{"compound": "reaction NbO2Cl(g) + e⁻ → NbOCl⁺(g) + O⁻(g) + e⁻", "method": "B2GP-PLYP-D3(BJ)//ωB97X-D3(BJ)", "remark": "not checked against measurements", "thermochemical reaction threshold ΔE(0 K) [eV]": 13.33}
{"compound": "gas-phase dissociative electron attachment e⁻ + GaMe2(NMe2) → GaMe(NMe2)⁻ + CH3", "method": "PBE0-D3(BJ)//ωB97X-D3(BJ)", "remark": "not checked against measurements", "thermochemical reaction threshold ΔE(0 K) [eV]": 2.00}